Computed values

With r2SCAN+U, we obtain for triclinic Tl2Co(H2P2O7)2·2H2O (P-1, triclinic) a μ_0M_s of 0.094 T.
With r²SCAN, we obtain for monoclinic Ba2MgGa2 (C2/m, monoclinic) an unscreened Drude ħω_p of 2.14 eV, a lowest principal unscreened plasma frequency of 1.80 eV, a lowest plasmon frequency of 9.95 eV, a solar-weighted absorptance of an optically thick sample of 48 %, a visible transmittance T_vis at a film thickness of 10 nm of 27 % and an energy width ΔE of the hyperbolic window of 0.00 eV.
With r²SCAN, we obtain for monoclinic RbCl2F8 (C2/m, monoclinic) an absolute value of the nuclear quadrupole coupling constant of chlorine of 117 MHz and a highest ν_NQR(Cl) of 58.6 MHz.
With r²SCAN, we obtain for Na3Np2TcN6 (C2/m) a magnitude of the Np spin magnetic moment with spin-orbit coupling of 1.44 Bohr magnetons and a magnitude of the Tc spin magnetic moment with spin-orbit coupling of 1.37 Bohr magnetons.